Crystal  Symmetry  measured  Theory  Result
In1 Ru2 Sc1  P4/mmm, no. 123  -  r2SCAN  magnetization 0.099 T; electron spin polarisation at ε_F -45 %
NbMnCo2  Fm-3m  -  r2SCAN  magnetization 1.33 T; electron spin polarisation at ε_F 87 %
NpOF3  C2/m  -  r2SCAN+rVV10  magnetization 0.31 T
Cu2NpRuO8  Cmmm  -  r2SCAN+U  magnetization 0.087 T
Ag1 Ge1 Pd14  Amm2, no. 38  -  r2SCAN  magnetization 0.15 T; electron spin polarisation at ε_F -55 %
Br6 Ga1 Pa1 Rb1  P3̄1c, no. 163  -  r2SCAN+rVV10  magnetization 0.033 T
Mn2NbGa  Fm-3m  -  r2SCAN  magnetization 1.08 T; electron spin polarisation at ε_F 4 %
Cl6 Cu1 Mn1 Tl1  C2, no. 5  -  r2SCAN+U+rVV10  magnetization 0.25 T
Pt1 Rh3 Sn1  P1̄, no. 2  -  r2SCAN  magnetization 0.11 T; electron spin polarisation at ε_F 0.0 %
Na1 P2 Se6 V1  C2, no. 5  -  r2SCAN+rVV10  magnetization 0.096 T
half-Heusler MnPdSb  F-43m  saturation moment per atom 1.32 μB (C1b)  r2SCAN  magnetization 0.82 T; electron spin polarisation at ε_F 37 %
K2MnNb6Cl18  R-3  -  r2SCAN+U  magnetization 0.093 T
Ga1 Ru5 Ta4  P4/mmm, no. 123  -  r2SCAN  magnetization 0.053 T; electron spin polarisation at ε_F -19 %
O6 Sb1 V1 Y1  Cc, no. 9  -  r2SCAN+U  magnetization 0.10 T
NaCuZr2F11  P-1  -  r2SCAN+U  magnetization 0.056 T
Co3 O8 Sr3  Cm, no. 8  -  r2SCAN+U  magnetization 0.20 T